Task: estimate the r2SCAN-D4//ωB97X-D3(BJ) result for gaseous Al(nBu)Cl2 (name: butyldichloroaluminium) (remark: this method's mean absolute error is over its lab check's limit).
Answer: vertical IP 9.70 eV

Q: What does PBE0-D3(BJ)//ωB97X-D3(BJ) give for gaseous Ta(NtBu)(NEtMe) (name: (tert-butylimido)(ethylmethylamido)tantalum) (remark: not checked against measurements)?
A: The vertical IP is 5.92 eV, the AIE (cation rearranges) is 5.62 eV, the vertical electron affinity is 0.38 eV, the adiabatic EA is 0.60 eV and the anion VDE is 1.01 eV.

Task: estimate the CCSD(T)//ωB97X-D3(BJ) result for gaseous GeF2Cl (name: chlorodifluorogermyl radical) (remark: not checked against measurements).
Answer: vertical IP 10.66 eV, first adiabatic ionization energy 9.34 eV, vertical electron affinity 3.00 eV, adiabatic EA 3.81 eV and anion VDE 4.56 eV

Task: estimate the r2SCAN-D4//ωB97X-D3(BJ) result for gaseous SnMe3(SiMe3) (name: trimethyl(trimethylsilyl)tin) (remark: not checked against measurements).
Answer: vertical IP 8.08 eV and first adiabatic ionization energy 7.35 eV